DFT-PBE predicts that orthorhombic Ta$_3$NbO$_{10}$ (tantalum niobium oxide) (Amm2) ((001) biaxial strain, ε = -3.6%) has a CBM effective mass of 1.27 m_e. PBE+D3 gives rhombohedral Sn$_3$SSe$_5$ (R3) ((0001) biaxial strain, ε = +1.5%) (remark: doubtful) a CBM effective mass of 0.08 m_e. DFT-PBE predicts that tetragonal CsLiZnF$_4$ (cesium lithium zinc fluoride) (P4/mmm) (pressure: 8 GPa) has a CBM effective mass of 0.55 m_e. PW91 predicts that orthorhombic Sc$_2$AlN$_3$ (scandium aluminum nitride) (Imm2) (same cell size and shape as In$_2$AlN$_3$) has a CBM effective mass of 0.96 m_e. PW91 predicts that rhombohedral ScYO$_3$ (scandium yttrium oxide) (R3c) (remark: doubtful) has a CBM effective mass of 2.18 m_e. DFT-PBE predicts that tetragonal ScGaP$_2$O$_8$ (P$\bar{4}$) has a CBM effective mass of 0.70 m_e. DFT-PBE predicts that Ba2ZrHfO6 (P4/mmm) (on the lattice of Ba2ZrTiO6) has a CBM effective mass of 0.49 m_e. r2SCAN+D3(BJ) gives trigonal Mo$_4$SSe$_7$ (P3m1) ((0001) biaxial strain, ε = -1%) (remark: doubtful) a CBM effective mass of 0.62 m_e. DFT (LDA) predicts that monoclinic SiGe$_5$N$_8$ (Pm) has a CBM effective mass of 0.32 m_e. DFT-PBEsol predicts that Mg3Se2Te (P3m1) has a CBM effective mass of 0.19 m_e. DFT-r2SCAN predicts that cubic NaLaSn$_2$O$_6$ (sodium lanthanum tin oxide) (Fm$\bar{3}$m) (pressure: 7.5 GPa) has a CBM effective mass of 0.26 m_e. DFT-PBEsol predicts that monoclinic Ga$_3$AsP$_2$O$_{12}$ (C2) has a CBM effective mass of 0.59 m_e. DFT-r2SCAN predicts that BiGaAl2Sb4 (P-4m2) (remark: doubtful: the gap is so narrow that the bands may be inverted) has a CBM effective mass of 0.42 m_e. PBE+D3 gives Ga2SeS (P63mc) (+1% uniaxial strain along [1-100]) a CBM effective mass of 0.15 m_e. DFT-PBEsol predicts that monoclinic Ga$_3$AlO$_6$ (gallium aluminum oxide) (Cm) has a CBM effective mass of 0.27 m_e. GFN1-xTB (tight binding) gives orthorhombic ZrTi$_3$S$_8$ (zirconium titanium sulfide) (Cmmm) (remark: doubtful: it relaxed to a cell whose proportions differ from the given one's by over 8%) a CBM effective mass of 3.73 m_e. DFT-PBEsol predicts that orthorhombic Y$_4$InN$_5$ (yttrium indium nitride) (Immm) (same cell size and shape as Sc$_4$InN$_5$) (remark: doubtful: the gap is so narrow that the bands may be inverted) has a CBM effective mass of 0.19 m_e. PBEsol+D3(BJ) gives KCdF3 (Pm-3m) (on the lattice of KZnF3) a CBM effective mass of 0.45 m_e. LDA (VWN) predicts that rhombohedral Y$_6$ScGaN$_8$ (yttrium scandium gallium nitride) (R$\bar{3}$m) (remark: doubtful: the gap is so narrow that the bands may be inverted) has a CBM effective mass of 0.23 m_e. DFT (LDA) gives tetragonal Tl$_5$Cl$_4$I (P4/mmm) (remark: doubtful) a CBM effective mass of 0.78 m_e. DFT (LDA) predicts that rhombohedral Ge$_3$Si$_2$ (R3m) ((0001) biaxial strain, ε = -0.8%) (remark: doubtful) has a CBM effective mass of 0.25 m_e. In experiments on RbCl (Fm-3m), the electron mass is 1.03 m_e (polaron mass, cyclotron resonance). DFT-PBE gives rock-salt RbCl a CBM effective mass of 0.44 m_e. MS2 gives monoclinic Pb$_4$SSe$_2$Te (Pm) a CBM effective mass of 0.35 m_e. GFN1-xTB (tight binding) predicts that tetragonal Cu$_2$HgI$_4$ ((100) biaxial strain, ε = -1.2%) has a CBM effective mass of 0.22 m_e. DFT-PBEsol gives tetragonal ZnP$_4$ (zinc phosphide) (P4$_1$2$_1$2) (uniaxial strain ε = -1.2% along [100]) (remark: doubtful) a CBM effective mass of 0.72 m_e. DFT-PBEsol predicts that orthorhombic LaTiNO$_2$ (Pmma) has a CBM effective mass of 0.53 m_e. PBE+D3(BJ) gives monoclinic GeSiAs$_2$Cl$_2$ (C2) a CBM effective mass of 0.59 m_e. DFT-PBEsol gives monoclinic In$_2$ScAlN$_4$ (indium scandium aluminum nitride) (Pm) ((100) biaxial strain, ε = +1%) a CBM effective mass of 0.15 m_e. GFN1-xTB (tight binding) gives monoclinic HfTi$_3$O$_8$ (hafnium titanium oxide) (Pm) (+2% equibiaxial strain in (001), other strain components zero) (remark: doubtful: it relaxed to a cell whose proportions differ from the given one's by over 8%) a CBM effective mass of 2.83 m_e. DFT-PBEsol gives rhombohedral CdPO$_3$ (R3) (uniaxial strain ε = -1.2% along [0001]) a CBM effective mass of 1.49 m_e. DFT-PBE predicts that rhombohedral Cd$_2$SnGeO$_6$ (R3) ((0001) biaxial strain, ε = +0.5%) has a CBM effective mass of 0.14 m_e. DFT-r2SCAN predicts that La2Y2Sc2O9 (P3m1) has a CBM effective mass of 1.59 m_e.